First-principles data

crystal, space group, case, lab value, method, remark, result
β-silicon nitride, #176, "gallium replacing silicon, sublattice concentration 1/12", "undoped Si3N4 (c (cubic), Fd-3m): band gap 4.8 eV", PBE+D3(BJ), "doubtful: the moment doesn't fit the electron count, so bands are partly filled on this k-mesh", computed largest energy gap near the Fermi level 4.166 eV; computed electronic gap between occupied and empty levels 0.000 eV
LuInAsCl, -, "neutral indium-on-lutetium antisite in a sheet, 36-atom host supercell, chemical potentials taken from the elemental phases", -, DFT (PBEsol), -, E_form 3.1 eV
Pd₂Zn (0 1 0) surface, #62, thickness t = 6.3 Å, -, DFT (PBE), -, DOS near E_F (about ±0.2 eV) 0.374 states/eV per atom
hexagonal LiO, P63/mmc, "(11-20) surface, 7.9 Å film", -, PET-OMAD-S (machine-learned potential), -, E_surf 1.0 J m-2
WSiC₂ (112̄0) surface, #160, thickness t = 6.2 Å, -, DFT (PBEsol), -, VBM depth below vacuum 4.6 eV
SnSiS₂Se₂, -, 2D sheet, -, HSE06 hybrid DFT, doubtful, VBM depth below vacuum 6.3 eV
CoAuCuIn, #216, -, -, AM05, -, DOS near E_F (about ±0.2 eV) 0.785 states/eV per atom; mean magnitude of the group velocity on the Fermi surface 3.844 10⁵ m/s
Na₄MgCdCl₈, #10, -, -, SevenNet-l3i5 (machine-learned potential), -, "speed of sound (shear waves, polycrystal) 1.990 km/s; θ_D from elastic constants 230.4 K"
CaHgF4, Cmmm, "(100) surface, 10.9 Å film", -, rSCAN, doubtful: it includes the strain energy of another functional's geometry, E_surf 0.4 J m-2
TiGaAl, #119, "tin replacing aluminum (next to 8 Al and 4 Ti), sublattice concentration 1/8", -, DFT (PBE), -, substitution energy E_sub 1.1 eV
CaSn₃Se₃S, #221, -, -, DFT (PBEsol), -, K_0 56 GPa
Co₃Ni₂Si₁₀, #12, "aluminum replacing cobalt (site 2 of 2), sublattice concentration 1/6", -, DFT (PBE), -, substitution energy E_sub 3.3 eV
Ti₄C₃N, #221, -, -, GFN1-xTB (tight binding), -, "speed of sound (shear waves, polycrystal) 5.133 km/s; θ_D from elastic constants 799.6 K"
TaNbN₂, #44, -, -, rev-vdW-DF2, doubtful, DOS near E_F (about ±0.2 eV) 0.066 states/eV per atom
K₄PtNi (112̄0) surface, #166, thickness t = 8.0 Å, -, PET-OMat-S (machine-learned potential), -, E_surf 0.2 J m-2
NaSn₅, #113, "aluminum replacing tin (9-fold site), sublattice concentration 1/20", -, AM05, -, DOS near E_F (about ±0.4 eV) 0.215 states/eV per atom
AgBi₂S₃Br (0 1 0) surface, #11, thickness t = 10.0 Å, -, DFT (PBEsol), -, VBM depth below vacuum 5.3 eV
TiMoSi₂, #31, "neutral silicon vacancy (next to 3 Mo, 2 Si and 4 Ti), 32-atom host supercell, chemical potentials taken from the elemental phases", -, r2SCAN meta-GGA, doubtful: it includes the strain energy of another functional's geometry, E_form 2.3 eV
HfTiSi₂ (1 0 0) surface, #31, thickness t = 5.5 Å, -, DFT (PBEsol), -, E_surf 2.1 J m-2
SnSiO₄, #109, -, -, DFT (PBEsol), -, formation energy -2.1 eV per atom
In₆P₂As₃Sb, #8, -, -, DFT (PBE), -, VRH shear modulus G 24.84 GPa; E_VRH 63.72 GPa; Γ-point frequency of the computational cell's topmost phonon branch 288.6 cm-1; Hill-averaged Poisson ratio 0.283; H_V (empirical estimate) 3.750 GPa; longitudinal sound speed in the polycrystalline material 3.995 km/s
InTe, C2/m, "(110) surface, 12.4 Å film", -, DFT (PBEsol), -, average nearest-neighbour interatomic distance 2.899 angstrom; slab thickness between the outermost nuclei 11.73 angstrom; shortest nearest-neighbor distance 2.884 angstrom
HfTa₂Si₆ (0 0 1) surface, #21, thickness t = 19.9 Å, -, WC, doubtful: it includes the strain energy of another functional's geometry, E_surf 2.6 J m-2
α-gallium oxide (0001) surface, -, thickness t = 9.1 Å, Ga2O3 (C2/m): electron affinity 4 eV, DFT (PBE), -, electron affinity χ 4.2 eV
ZrTi2GeO8, Pm, "neutral Ge-on-Ti antisite (site 2 of 2), 24-atom cell, from the pure elements", -, DFT (PBEsol), -, E_form 4.4 eV
K2GeAs2, C2/c, "Sn substituting for As, 1 in 12", -, DFT-LDA, doubtful: it includes the strain energy of another functional's geometry, substitution energy E_sub 1.2 eV
monoclinic KO₃Cl, -, "neutral potassium vacancy, 40-atom host supercell, chemical potentials taken from the elemental phases", -, DFT (PBEsol), -, E_form 5.4 eV
Mg2Sn, P-62m, "(10-10) surface, 9.7 Å film", -, DFT-LDA, -, average nearest-neighbour interatomic distance 3.030 angstrom; slab thickness between the outermost nuclei 8.174 angstrom; shortest nearest-neighbor distance 2.979 angstrom
Ge₅SiN₈, #6, "neutral germanium vacancy (site 3 of 5), 28-atom supercell", -, DFT (PBEsol), -, total magnetic moment per cell 4 Bohr magnetons; largest single-site spin moment (m_max) 0.328 Bohr magnetons
Si3CGe2, P3m1, "(11-20) surface, 5.5 Å film", -, SevenNet-l3i5 (machine-learned potential), -, E_surf 0.5 J m-2
CoCu2, Fm-3m, "(110) surface, 7.8 Å film", -, DFT (PBE), -, magnetic moment 0.6 μ_B/atom
TeO2, P43212, "N substituting for O, 1 in 16", -, DFT (PBE), -, cell length a 4.991 angstrom; c-axis lattice parameter 7.596 angstrom; average nearest-neighbor distance at the doped site 1.993 angstrom; change in cell volume per atom 0.192 %